Simulation summary

When a titanium substitutional on aluminum adjacent to a calcium substitutional on aluminum in wurtzite AlN (space group P6_3mc) (charge -1, spin 1/2, about Cs symmetry, nucleus: Al with 4 N at 1.84 to 1.90 Å, 3.16 Å from the atom with the most spin, mean of 2 alike) is calculated with DD-PBE0 on HSE06 geometries (remark: the isotropic part lacks core polarization), the ²⁷Al isotropic hyperfine coupling constant is 9.56 MHz and the axial part b of the aluminum-27 hyperfine interaction (A∥ = A_iso + 2b) is 0.98 MHz.
We ran DD-PBE0 on HSE06 geometries on a cobalt substitutional on aluminum in corundum (Al2O3) (charge -1, spin 3/2, about C3 symmetry, nucleus: Al with 6 O at 1.83 to 2.02 Å, 2.78 Å from the atom with the most spin, mean of 3 alike) (remark: the isotropic part lacks core polarization) and found that its ²⁷Al isotropic hyperfine coupling constant is -0.25 MHz and its axial part b of the aluminum-27 hyperfine interaction (A∥ = A_iso + 2b) is 0.87 MHz.